the reaction Ru(cymene)(tmm)(g) + 2 CH3OH(g) → Ru(s) + 7 C2H4(g) + 2 CO(g), cymene: p-cymene, tmm: trimethylenemethane
functional: ωB97M(2) with measured sublimation enthalpies
remark: the same calculation in ωB97M-V missed its lab check
enthalpy change of the reaction at 298 K: 4.67 eV

the reaction 5/2 AlH3(N(CH3)3)(g) + 1/3 [MoF5]3(g) → Mo(s) + 5/2 AlHF2(g) + 5/2 N(CH3)3(g) + 5/2 H2(g)
functional: ωB97M-V with measured sublimation enthalpies
remark: this method missed its lab check
enthalpy change of the reaction at 298 K: -5.16 eV

reaction Ru(EtCp)2(g) + 3/2 SiH3Cl(g) → RuSi(s) + 2 cyclo[C(CHCH3)CHCHCHCH](g) + 1/2 SiHCl3(g) + 3 H2(g)
functional: ωB97M-V with measured sublimation enthalpies and rev-vdW-DF2's formation energy of the solid
remark: this method missed its lab check
enthalpy change of the reaction at 298 K: 1.10 eV

reaction 2 Ru(dmbd)(CO)3(g) + 3/2 Si2H6(g) → Ru2Si3(s) + 6 C2H2(g) + 6 CO(g) + 17/2 H2(g), dmbd: 2,3-dimethylbutadiene
functional: CCSD(T) with measured sublimation enthalpies and rev-vdW-DF2's formation energy of the solid
enthalpy change of the reaction at 298 K: 12.98 eV